Calculations on the aqueous cleavage of the Ge-H bond of GeH(GeH3)2-H (a cluster model of germanium) by water (helped by F⁻) (adduct-free direct pathway, 1 M etchant, 3 added explicit waters) with ωB97M-V/C-PCM//B3LYP-D4 (remark: this method missed its lab check) yield a free energy of the pre-reaction complex with respect to the isolated reactants at 25 °C of 39.0 kJ mol⁻¹, a Gibbs free energy of activation for Ge–O bond formation, Ge–H bond cleavage and H transfer at 25 °C relative to the separated reactants of 157.0 kJ mol⁻¹ and a product-complex free energy at 25 °C, referenced to the free reactants of 36.9 kJ mol⁻¹.
With LC-ωPBE-D3(BJ)/SMD//B3LYP-D4, we obtain for the reaction in water in which HO2⁻ oxidizes the Ge-H bond of Ge(SiH3)2F-H (a molecular model of SiGe) (3 additional explicit water molecules, 1 M etchant, stepwise oxidation) (remark: this method missed its lab check) a free energy of the pre-reaction complex with respect to the isolated reactants at 25 °C of 10.5 kJ mol⁻¹, a ΔG(separated reactants → intermediate adduct) at 25 °C of -15.0 kJ mol⁻¹, a Gibbs energy of the second transition state relative to the separated reactants (Ge-O forms, H-O forms, Ge-H breaks, O-O breaks and H transfer, 25 °C) of 124.1 kJ/mol and a product-complex free energy at 25 °C, referenced to the free reactants of -385.5 kJ mol⁻¹.
Calculations on the aqueous cleavage of the In-O bond of In(OH)2(H2O)-OSn(OH)3 (a cluster model of an oxide of In, Ga, Zn or Sn, such as IGZO or ITO) by H3PO4 (3 further explicit waters, etchant at 1 mol/L, a path on which the metal first binds the new group) with LC-ωPBE-D3(BJ)/SMD//B3LYP-D4 (remark: this method missed its lab check; includes the metal's uptake of water; the metal may hold too few waters; forms with a further bridge, which can be much lower, were left out) yield a free energy of the pre-reaction complex with respect to the isolated reactants at 25 °C of -79.5 kJ mol⁻¹, a Gibbs free energy of the intermediate (bond intact, new non-water ligand on the metal) relative to the separated reactants at 25 °C of -128.5 kJ mol⁻¹, a ΔG of TS2 vs. separated reactants (In–O cleavage, 25 °C) of -84.6 kJ mol⁻¹ and a product-complex free energy at 25 °C, referenced to the free reactants of -89.8 kJ mol⁻¹.
Calculations on the reaction of water with Si(SiH3)3-F (a cluster model for silicon previously etched with a halogen) that breaks the Si-F bond in aqueous solution (associative route in pure H₂O, 3 explicit waters in addition to the reactants) with ωB97M-V/C-PCM//B3LYP-D4 (remark: this method missed its lab check) yield a free energy of the pre-reaction complex with respect to the isolated reactants at 25 °C of 20.2 kJ mol⁻¹, a ΔG(separated reactants → intermediate adduct) at 25 °C of 84.9 kJ mol⁻¹, a free energy of the second transition state (Si–F bond breaking and 2 hydrogen transfers) with respect to the isolated reactants at 25 °C of 89.4 kJ mol⁻¹ and a product-complex free energy at 25 °C, referenced to the free reactants of 32.0 kJ mol⁻¹.
Calculations on the aqueous cleavage of the Si-N bond of Si(NH2)3-N(CH3)2 (a cluster model of SiCN) by F⁻ (3 further explicit waters, etchant at 1 mol/L, associative path) with LC-ωPBE-D3(BJ)/SMD//B3LYP-D4 (remark: this method missed its lab check) yield a free energy of the pre-reaction complex with respect to the isolated reactants at 25 °C of 32.0 kJ mol⁻¹, a first transition-state free energy referenced to the reactants at infinite separation (silicon–fluorine bond formation, 25 °C) of 77.1 kJ mol⁻¹, a free energy of intermediate 1 (adduct) at 25 °C with respect to the separated reactants of 62.0 kJ mol⁻¹, a G_rel of intermediate 2 (adduct, 25 °C, reference: reactants at infinite separation) of 38.6 kJ mol⁻¹, a Gibbs free energy of TS3 (Si-N bond cleavage) relative to the separated reactants at 25 °C of 60.6 kJ mol⁻¹ and a product-complex free energy at 25 °C, referenced to the free reactants of 1.9 kJ mol⁻¹.
Calculations on water-induced Ge–O bond scission in the SiGe-oxide model cluster Ge(OH)3-OSiH3 in aqueous media (associative route in pure H₂O, 3 explicit waters in addition to the reactants) with LC-ωPBE-D3(BJ)/SMD//B3LYP-D4 (remark: this method missed its lab check) yield a free energy of the pre-reaction complex with respect to the isolated reactants at 25 °C of 16.8 kJ mol⁻¹, a first transition-state free energy referenced to the reactants at infinite separation (germanium–oxygen bond formation, 25 °C) of 31.5 kJ mol⁻¹, a free energy of intermediate 1 (adduct) at 25 °C with respect to the separated reactants of 31.2 kJ mol⁻¹, a G_rel of intermediate 2 (adduct, 25 °C, reference: reactants at infinite separation) of 54.0 kJ mol⁻¹, a Gibbs free energy change for forming the third intermediate (adduct) from the isolated reactants at 25 °C of 48.8 kJ mol⁻¹ and a product-complex free energy at 25 °C, referenced to the free reactants of 25.9 kJ mol⁻¹.
Calculations on the aqueous cleavage of the Si-Si bond of Si(SiH3)2(OH)-SiH3 (a cluster model of silicon) by F⁻ (1 further explicit water, etchant at 1 mol/L, associative path) with LC-ωPBE-D3(BJ)/SMD//B3LYP-D4 (remark: this method missed its lab check; with so few waters the separated reactants lie too high, so the etchant seems too reactive) yield a free energy of the pre-reaction complex with respect to the isolated reactants at 25 °C of -8.8 kJ mol⁻¹, a first transition-state free energy referenced to the reactants at infinite separation (silicon–fluorine bond formation, 25 °C) of 13.0 kJ mol⁻¹, a free energy of intermediate 1 (adduct) at 25 °C with respect to the separated reactants of 5.9 kJ mol⁻¹, a free energy of the Si–Si cleavage transition state TS2 at 25 °C relative to the reactants at infinite separation of 43.4 kJ mol⁻¹, a ΔG of the second intermediate vs. separated reactants (bond broken, new group bound to the center, 25 °C) of 36.1 kJ mol⁻¹ and a product-complex free energy at 25 °C, referenced to the free reactants of -63.5 kJ mol⁻¹.
With LC-ωPBE-D3(BJ)/SMD//B3LYP-D4, we obtain for the aqueous cleavage of the Si-As bond of SiH2(OH)-AsH2 (a cluster model of arsenic-doped silicon) by HF2⁻ (with 3 extra explicit water molecules and 1 M etchant, via an associative route) (remark: this method missed its lab check) a free energy of the pre-reaction complex with respect to the isolated reactants at 25 °C of 25.0 kJ mol⁻¹, a first transition-state free energy referenced to the reactants at infinite separation (silicon–fluorine bond formation, 25 °C) of 46.9 kJ mol⁻¹, a ΔG(separated reactants → intermediate adduct) at 25 °C of 34.5 kJ mol⁻¹, a G(TS2) − G(separated reactants) for Si–As bond breaking with H transfer at 25 °C of 42.6 kJ mol⁻¹ and a product-complex free energy at 25 °C, referenced to the free reactants of -65.3 kJ mol⁻¹.
Calculations on the aqueous cleavage of the Si-O bond of Si(OH)3-OGa(OH)2(H2O) (a cluster model of a silicate of Ga) by OH⁻ (3 further explicit waters, etchant at 1 mol/L, associative path) with LC-ωPBE-D3(BJ)/SMD//B3LYP-D4 (remark: this method missed its lab check; includes the metal's uptake of water; the metal may hold too few waters; forms with a further bridge, which can be much lower, were left out) yield a free energy of the pre-reaction complex with respect to the isolated reactants at 25 °C of -63.1 kJ mol⁻¹, a ΔG‡(TS1) relative to separated reactants (Si–O formation + 2 H transfers, 25 °C) of 36.1 kJ mol⁻¹, a ΔG(separated reactants → intermediate adduct) at 25 °C of -15.5 kJ mol⁻¹, a ΔG of TS2 vs. separated reactants (Si–O cleavage, 25 °C) of -4.0 kJ mol⁻¹ and a product-complex free energy at 25 °C, referenced to the free reactants of -50.3 kJ mol⁻¹.
With LC-ωPBE-D3(BJ)/SMD//B3LYP-D4, we obtain for the aqueous cleavage of the Ga-As bond of Ga(OH)2(H2O)-AsH2 (a cluster model of GaAs) by water (no further explicit waters, etchant at 1 mol/L, hydrolysis) (remark: this method missed its lab check; includes the metal's uptake of water; the metal may hold too few waters) a free energy of the pre-reaction complex with respect to the isolated reactants at 25 °C of 9.0 kJ mol⁻¹, a Gibbs energy of the first transition state relative to the separated reactants (2 H transfers, 25 °C) of 84.0 kJ/mol, a free energy of the intermediate with respect to the isolated reactants at 25 °C (bond unbroken, no new group on the metal center except water) of 13.1 kJ mol⁻¹ and a product-complex free energy at 25 °C, referenced to the free reactants of 15.6 kJ mol⁻¹.
Calculations on the aqueous cleavage of the Si-O bond of SiF2-O in the ring SiF2O(SiH2O)4 (a cluster model of SiO2) by F⁻ (3 further explicit waters, etchant at 1 mol/L, associative path) with PBE0-D3(BJ)/SMD//B3LYP-D4 (remark: this method missed its lab check) yield a free energy of the pre-reaction complex with respect to the isolated reactants at 25 °C of 33.3 kJ mol⁻¹, a free energy of intermediate 1 (adduct) at 25 °C with respect to the separated reactants of -7.6 kJ mol⁻¹, a Gibbs energy of the Si–O bond-forming transition state (TS2) at 25 °C measured from the reactants at infinite separation of 15.7 kJ mol⁻¹, a G_rel of intermediate 2 (adduct, 25 °C, reference: reactants at infinite separation) of 6.3 kJ mol⁻¹, a Gibbs free energy change at 25 °C from the separated reactants to the third transition state (3 H transfers) of 37.9 kJ mol⁻¹ and a Gibbs free energy change for forming the third intermediate (adduct) from the isolated reactants at 25 °C of 33.8 kJ mol⁻¹.
Calculations on the aqueous oxidation of the Si-Si bond of Si(SiH3)3-SiH3 (a cluster model of silicon) by HO2⁻ (3 further explicit waters, etchant at 1 mol/L, multistep oxidation) with LC-ωPBE-D3(BJ)/SMD//B3LYP-D4 (remark: this method missed its lab check; a structure keeps a stray imaginary mode) yield a free energy of the pre-reaction complex with respect to the isolated reactants at 25 °C of 27.0 kJ mol⁻¹.
With ωB97M-V/C-PCM//B3LYP-D4, we obtain for the hydrolysis of the Si–C bond in SiF3-CH2SiH3 (a cluster model of SiC or SiCO) by water in aqueous solution (associative route in pure H₂O, 3 explicit waters in addition to the reactants) (remark: this method missed its lab check) a free energy of the pre-reaction complex with respect to the isolated reactants at 25 °C of 25.7 kJ mol⁻¹, a first transition-state free energy referenced to the reactants at infinite separation (silicon–oxygen bond formation, 25 °C) of 37.7 kJ mol⁻¹, a free energy of intermediate 1 (adduct) at 25 °C with respect to the separated reactants of 28.2 kJ mol⁻¹, a relative Gibbs energy of TS2 (hydrogen transfer, 25 °C, separated reactants as zero) of 38.0 kJ mol⁻¹, a G_rel of intermediate 2 (adduct, 25 °C, reference: reactants at infinite separation) of 35.8 kJ mol⁻¹ and a Gibbs energy of the third transition state relative to the separated reactants (Si-C breaks and H transfer, 25 °C) of 157.9 kJ/mol.
With LC-ωPBE-D3(BJ)/SMD//B3LYP-D4, we obtain for H3O⁺-mediated In–O bond hydrolysis in In(OH)2(H2O)–OIn(OH)2(H2O) (In2O3 cluster model) in aqueous solution (3 additional explicit water molecules, 1 M etchant, hydrolysis) (remark: this method missed its lab check; includes the metal's uptake of water; the metal may hold too few waters; forms with a further bridge, which can be much lower, were left out) a free energy of the pre-reaction complex with respect to the isolated reactants at 25 °C of -74.7 kJ mol⁻¹, a transition-state Gibbs energy with respect to the separated reactants (In–O scission, 25 °C) of -26.1 kJ mol⁻¹ and a product-complex free energy at 25 °C, referenced to the free reactants of -48.4 kJ mol⁻¹.
With LC-ωPBE-D3(BJ)/SMD//B3LYP-D4, we obtain for aqueous Si–O bond cleavage by H2O, assisted by NH3, in the low-k organosilicate model cluster Si(OSiH3)2(CH3)-OSiH3 (with 3 extra explicit water molecules and 1 M etchant, via an associative route) (remark: this method missed its lab check) a free energy of the pre-reaction complex with respect to the isolated reactants at 25 °C of 31.3 kJ mol⁻¹, a ΔG_TS1 referenced to the separate reactants (Si–O bond making and H transfer, T = 25 °C) of 66.0 kJ mol⁻¹, a ΔG(separated reactants → intermediate adduct) at 25 °C of 55.9 kJ mol⁻¹, a ΔG of TS2 vs. separated reactants (Si–O cleavage, 25 °C) of 76.7 kJ mol⁻¹ and a product-complex free energy at 25 °C, referenced to the free reactants of 25.8 kJ mol⁻¹.
With r2SCAN-D4/SMD//B3LYP-D4, we obtain for Ge–O bond cleavage in GeH3-OH by F⁻ in aqueous solution (with 3 extra explicit water molecules and 1 M etchant, via an associative route) (remark: this method missed its lab check) a free energy of the pre-reaction complex with respect to the isolated reactants at 25 °C of 22.4 kJ mol⁻¹, a ΔG(separated reactants → intermediate adduct) at 25 °C of 36.3 kJ mol⁻¹ and a product-complex free energy at 25 °C, referenced to the free reactants of 36.6 kJ mol⁻¹.